Compound; Symmetry; Case; Theory; Remark; Result
Co1 Si2; #225; unsupported (110) film with a thickness of 1.13 nm, made, 6 atomic layers, with 5 F atoms/nm² adsorbed in an ordered layer on the top face, 300 K, current along [1-10]; PBEsol on rescaled r²SCAN geometries; not checked against measurements; "Sharvin conductance per unit width 8.53 G₀/nm; G_ballistic/A 0.586 ×10¹⁵ S/m²; (G_bal/A)/(G_bal/A)_bulk 0.729; σ/σ_bulk (same constant τ) 0.498; ballistic conductance normalized to the clean-film value in the same crystallographic direction 0.888"
B1 P1; #216; substitutional Cd solute on the B site at a coherent (111) twin boundary, a rotation twin, charge -1; r²SCAN (VASP); -; "Bader charge on Cd at the site closest to the fault plane 0.4 e; minimum Cd–P separation for the site nearest the fault plane 2.305 Å; off-center displacement of Cd at the site closest to the fault plane 0.03 Å; d_min(Cd–P) far from the fault 2.304 Å; distance of the Cd atom from its ideal site in the bulk-like region far from the fault 0.01 Å"
amorphous HfO2 with 6.7 OH per nm²; -; "tetrakis(dimethylamido)hafnium adsorbed on a full inhibitor layer of pivalic acid (bound by tBuCOOH + OH* → C5H9O2* + H2O; 3.3 per nm²), 1.19 nm² cell"; transition-state theory on optB88-vdW//r²SCAN+rVV10; "not checked against measurements; one patch of a glass that a learned potential made; with estimated vibrations"; "log10 of the rate coefficient for molecular desorption in s⁻¹ at 150 °C 10.1; log10 of the rate coefficient for molecular desorption in s⁻¹ at 250 °C 11.8; log10 of the rate coefficient for molecular desorption in s⁻¹ at 350 °C 13.0"
InGaZnO4 (R3m) with Al on 25% of the In sites (3.1×10²¹ cm⁻³); -; crystal with Ga and Zn in separate layers, periodic array of neutral dopants, at the undoped r2SCAN lattice, no spin-orbit coupling; LAK on r²SCAN geometries; not checked against measurements; host-band free-carrier count per dopant 0.00
HI* + * → H* + I* on Si-terminated Mo3Si(110), with * a surface site; -; -; harmonic transition-state theory on RPBE//rev-vdW-DF2; -; "log10 of the forward rate constant in s⁻¹ at 200 °C 11.9; log10 of the forward rate constant in s⁻¹ at 300 °C 12.1; log10 of the forward rate constant in s⁻¹ at 400 °C 12.2; log10 of the site-normalized backward rate constant in s⁻¹ at unit coverages, 300 °C 5.1; base-10 logarithm of the reactive sticking coefficient at 300 °C -2.9"
gas-phase reaction Mg(acac)2(OH2) → Mg(acac)2 + H2O; -; acac: acetylacetonato; a collision-limit estimate on ωB97M-V//PBE0-D3(BJ); not checked against measurements; "log10(k∞,max/s⁻¹) at 200 °C 11.6; log10(k∞,max/s⁻¹) at 300 °C 12.4; log10(k∞,max/s⁻¹) at 400 °C 12.9"
Co2(CO)8 sublimation; -; molecular crystal, space group P21/m, 4 formula units per primitive cell; r²SCAN-D4//rev-vdW-DF2; the same calculation in rev-vdW-DF2 missed its lab check on differences between like compounds; "static energy of sublimation ΔE_sub, phonons and molecular vibrations excluded 90.4 kJ/mol; Δ_subH at 298 K 85.5 kJ/mol; ΔE_disp (D4 part of the static sublimation energy) 51.6 kJ/mol"
wurtzite GaN; #186; Co interstitial, in the lowest form on its migration path; HSE06; "the supercell may bias an open shell's anisotropy; not checked against measurements"; "lowest principal value of the force dipole tensor at defect charge q = +2, Fermi level at the top of the valence band (positive when it dilates the crystal) 8.9 eV; middle principal elastic dipole moment at charge +2, Fermi level at VBM (sign convention: positive expands the crystal) 16.8 eV; largest elastic dipole eigenvalue at charge +2, Fermi energy at the valence-band maximum (positive if the lattice expands) 16.8 eV"
Co1 In5 Y1; #123; r2SCAN structure; r2SCAN; -; mean Fermi velocity vF 7.42 ×10⁵ m/s
gas-phase oxidative addition Mo(CH2CHCH2)Cp(CO) + SiH2Cl2 → MoH(CH2CHCH2)(SiHCl2)Cp(CO); -; -; ωB97X-D3(BJ); -; "Mo Hirshfeld charge (first reactant) 0.43 e; length of the reacting Si–H bond in the second reactant 1.47 Å; Mayer bond index for the Si-H bond that reacts in the second reactant 0.94; Hirshfeld charge at the Si center of the second reactant 0.35 e"
amorphous oxide with a metal composition of In:Ga:Zn = 1:1:4; -; "Zn atom (bonded to 4 O; 3.92 Å from the defect) at an O vacancy holding two H (charge +2; as one H on metal and a hydroxyl; the missing O was bonded to 4 Zn; nearest metals Zn at 2.0 Å, Zn at 2.3 Å, Zn at 2.3 Å, Zn at 2.3 Å and Zn at 3.5 Å)"; r2SCAN; "not checked against measurements; a learned potential made the glass; without the cell's charged background, about 0.2 eV higher per unit of positive charge; with the core hole its sign may differ"; "Zn 1s binding energy shift without final-state effects, relative to the Zn average in the defect-free film 0.36 eV; Zn 1s binding energy shift in the initial-state approximation, relative to the same atom without the defect 0.01 eV"
gaseous AlH2(NH3); -; name: amminedihydridoaluminium; CCSD(T)//ωB97X-D3(BJ); not checked against measurements; "first vertical ionization energy 6.40 eV; ionization energy (adiabatic) 5.52 eV; adiabatic electron affinity (anion is a weakly bound complex of fragments) 0.34 eV; negative-ion vertical detachment energy (ion made up of loosely held fragments) 1.57 eV"
gas-phase dissociation MoCpH(CO)2⁻ → MoCp(CO)2⁻ + H; -; -; ωB97M-V//ωB97X-D3(BJ); not checked against measurements; E_diss at 0 K 3.04 eV
the gas-phase dissociative electron attachment e⁻ + SnMe3(NSi2H6) → SnMe3⁻ + NSi2H6; -; -; B2GP-PLYP-D3(BJ)//ωB97X-D3(BJ); not checked against measurements; thermochemical threshold at 0 K 2.33 eV
NiCl2 adsorbed on the (111) facet of NiSi2 with Si as the terminating layer; -; -; rev-vdW-DF2; this method missed its lab check; "ΔE_ads (negative for stable adsorption) -3.18 eV; E_form (ref. Ni(s), HCl(g), H2(g)) -1.75 eV"
[Mn(C3H4N2)(H2O)5]²⁺(aq) ⇌ [Mn(C3H4N2)(OH)(H2O)4]⁺(aq) + H⁺(aq); -; ligand, in any protonation state: pyrazole; PBE0-D3(BJ)/SMD//B3LYP-D4 with 12 explicit outer waters; "the same calculation in ωB97M-V/SMD missed its lab check; the method's mean absolute error on like measurements is 2.2 log units"; pKa value at 25 °C 7.9